1. ordered GeSe0.25S0.75 (space group #2), substitutional Re impurity at the Ge site, chemically ordered alloy, 2i lattice site, coordination shell of 2 S and 1 Se with mean radius 2.48 Å: r2SCAN+rVV10 with HSE06 band edges zero-phonon line for electron capture in charge state 0 1.02 eV, lattice relaxation energy for electron capture by the 0 charge state 0.19 eV, average phonon energy for electron capture in charge state 0 23 meV, Huang–Rhys factor S (lower bound, electron capture, q = 0) 8.1, classical electron capture barrier ΔEb (initial charge 0) 0.92 eV, emission FWHM at 300 K for electron capture in charge state 0 0.24 eV
2. normal spinel MgAl2O4, substitutional Pd impurity at the Al site: HSE E_ZPL (hole capture, initial charge -1) 3.76 eV, Franck–Condon relaxation energy on hole trapping by the -1 charge state 1.39 eV, mean phonon energy of the q → q + 1 hole-capture transition with q = -1 66 meV, lower-bound Huang-Rhys factor for capture of a hole by the defect with charge -1 21.0, classical barrier ΔEb for non-radiative hole capture in the -1 charge state 1.00 eV, photoluminescence peak energy for radiative recombination of a valence-band hole with the defect in charge state -1 2.36 eV
3. sphalerite (ZnS), substitutional Ta impurity at the Zn site: r2SCAN with HSE06 band edges zero-phonon line for electron capture in charge state +2 2.14 eV, lattice relaxation energy for electron capture by the +2 charge state 0.34 eV, average phonon energy for electron capture in charge state +2 35 meV, Huang–Rhys factor S (lower bound, electron capture, q = +2) 9.6, classical electron capture barrier ΔEb (initial charge +2) 2.38 eV, emission FWHM at 300 K for electron capture in charge state +2 0.33 eV
4. Mg3CdTe4 (space group P-43m), Ge on Te's site, an ordered alloy: HSE E_ZPL (hole capture, initial charge -1) 1.47 eV, Franck–Condon relaxation energy on hole trapping by the -1 charge state 0.51 eV, mean phonon energy of the q → q + 1 hole-capture transition with q = -1 24 meV, lower-bound Huang-Rhys factor for capture of a hole by the defect with charge -1 21.2, classical barrier ΔEb for non-radiative hole capture in the -1 charge state 0.45 eV, photoluminescence peak energy for radiative recombination of a valence-band hole with the defect in charge state -1 0.96 eV
5. ZrSiO4 (space group I41/amd), interstitial Mn: DD-RSH-CAM (remark: a lower state may be missing; this method missed its lab check on levels) zero-phonon line for electron capture in charge state +3 5.56 eV, lattice relaxation energy for electron capture by the +3 charge state 1.58 eV, average phonon energy for electron capture in charge state +3 83 meV, Huang–Rhys factor S (lower bound, electron capture, q = +3) 19.0, classical electron capture barrier ΔEb (initial charge +3) 2.52 eV, vertical emission energy for radiative electron capture by the +3 state 3.99 eV
6. YAG (Y3Al5O12), substitutional Ba impurity at the Y site: HSE (remark: a lower state may be missing; not checked against measurements) zero-phonon line for electron capture in charge state 0 5.30 eV, lattice relaxation energy for electron capture by the 0 charge state 1.02 eV, average phonon energy for electron capture in charge state 0 65 meV, Huang–Rhys factor S (lower bound, electron capture, q = 0) 15.7, classical electron capture barrier ΔEb (initial charge 0) 4.48 eV, vertical emission energy for radiative electron capture by the 0 state 4.28 eV
7. stibnite (Sb2S3), substitutional Sn impurity at the Sb site, 4c Wyckoff site, 5 S neighbors, mean distance 2.70 Å: r2SCAN+rVV10 with HSE06 band edges (remark: this method missed its lab check on levels) zero-phonon line for electron capture in charge state 0 1.26 eV, lattice relaxation energy for electron capture by the 0 charge state 0.45 eV, average phonon energy for electron capture in charge state 0 24 meV, Huang–Rhys factor S (lower bound, electron capture, q = 0) 18.7, classical electron capture barrier ΔEb (initial charge 0) 0.36 eV, emission FWHM at 300 K for electron capture in charge state 0 0.37 eV
8. Al7BN8 (space group #8), substitutional Co impurity at the Al site, atomically ordered alloy, substitution at the 4b Wyckoff site, 4 neighbouring N atoms, average site–N distance 1.90 Å: HSE (remark: this method missed its lab check on levels) zero-phonon line for electron capture in charge state 0 3.10 eV, lattice relaxation energy for electron capture by the 0 charge state 0.66 eV, average phonon energy for electron capture in charge state 0 92 meV, Huang–Rhys factor S (lower bound, electron capture, q = 0) 7.2, classical electron capture barrier ΔEb (initial charge 0) 2.25 eV, vertical emission energy for radiative electron capture by the 0 state 2.44 eV
9. MgZn7Se8 (space group F-43m), Pt on Mg's site, an ordered alloy: r2SCAN with HSE06 band edges zero-phonon line for electron capture in charge state +1 1.65 eV, lattice relaxation energy for electron capture by the +1 charge state 0.31 eV, average phonon energy for electron capture in charge state +1 18 meV, Huang–Rhys factor S (lower bound, electron capture, q = +1) 17.1, classical electron capture barrier ΔEb (initial charge +1) 1.45 eV, emission FWHM at 300 K for electron capture in charge state +1 0.30 eV
10. ordered In0.25Al0.75P (space group #215), substitutional Nb impurity at the In site, ordered phase of the alloy: HSE zero-phonon line for electron capture in charge state +1 1.48 eV, lattice relaxation energy for electron capture by the +1 charge state 0.18 eV, average phonon energy for electron capture in charge state +1 44 meV, Huang–Rhys factor S (lower bound, electron capture, q = +1) 4.0, classical electron capture barrier ΔEb (initial charge +1) 2.40 eV, vertical emission energy for radiative electron capture by the +1 state 1.30 eV
11. monoclinic As2Se3 (space group P21/c), W on As's site, on the 4e site with 3 Se neighbours at a mean 2.43 Å: r2SCAN+rVV10 with HSE06 band edges (remark: a lower state may be missing) zero-phonon line for electron capture in charge state +2 1.35 eV, lattice relaxation energy for electron capture by the +2 charge state 0.38 eV, average phonon energy for electron capture in charge state +2 12 meV, Huang–Rhys factor S (lower bound, electron capture, q = +2) 30.6, classical electron capture barrier ΔEb (initial charge +2) 0.61 eV, emission FWHM at 300 K for electron capture in charge state +2 0.33 eV
12. ordered Ga0.125Al0.875N (space group #8), substitutional K impurity at the Ga site, ordered phase of the alloy: DD-RSH-CAM zero-phonon line for electron capture in charge state -1 3.13 eV, lattice relaxation energy for electron capture by the -1 charge state 0.96 eV, average phonon energy for electron capture in charge state -1 74 meV, Huang–Rhys factor S (lower bound, electron capture, q = -1) 13.0, classical electron capture barrier ΔEb (initial charge -1) 1.24 eV, vertical emission energy for radiative electron capture by the -1 state 2.18 eV
13. luzonite-type Ga0.75Al0.25As, substitutional Pb impurity at the Al site, ordered phase of the alloy: HSE (remark: this method missed its lab check on levels) E_ZPL (hole capture, initial charge 0) 1.46 eV, Franck–Condon relaxation energy on hole trapping by the 0 charge state 0.18 eV, mean phonon energy of the q → q + 1 hole-capture transition with q = 0 24 meV, lower-bound Huang-Rhys factor for capture of a hole by the defect with charge 0 7.8, classical barrier ΔEb for non-radiative hole capture in the 0 charge state 2.23 eV, photoluminescence peak energy for radiative recombination of a valence-band hole with the defect in charge state 0 1.28 eV
14. ordered Ga0.75Al0.25P (space group #215), substitutional Pd impurity at the Ga site, ordered phase of the alloy: r2SCAN with HSE06 band edges zero-phonon line for electron capture in charge state 0 1.20 eV, lattice relaxation energy for electron capture by the 0 charge state 0.19 eV, average phonon energy for electron capture in charge state 0 29 meV, Huang–Rhys factor S (lower bound, electron capture, q = 0) 6.3, classical electron capture barrier ΔEb (initial charge 0) 1.38 eV, emission FWHM at 300 K for electron capture in charge state 0 0.24 eV
15. orthorhombic Sb2Se3, Ni interstitial: HSE (remark: a lower state may be missing; this method missed its lab check on levels) E_ZPL (hole capture, initial charge 0) 1.26 eV, Franck–Condon relaxation energy on hole trapping by the 0 charge state 0.37 eV, mean phonon energy of the q → q + 1 hole-capture transition with q = 0 18 meV, lower-bound Huang-Rhys factor for capture of a hole by the defect with charge 0 20.0, classical barrier ΔEb for non-radiative hole capture in the 0 charge state 0.54 eV, photoluminescence peak energy for radiative recombination of a valence-band hole with the defect in charge state 0 0.89 eV
16. Si2CN4 (space group Aea2), interstitial W: r2SCAN with HSE06 band edges (remark: a lower state may be missing) zero-phonon line for electron capture in charge state +1 3.85 eV, lattice relaxation energy for electron capture by the +1 charge state 1.37 eV, average phonon energy for electron capture in charge state +1 59 meV, Huang–Rhys factor S (lower bound, electron capture, q = +1) 23.3, classical electron capture barrier ΔEb (initial charge +1) 1.12 eV, emission FWHM at 300 K for electron capture in charge state +1 0.74 eV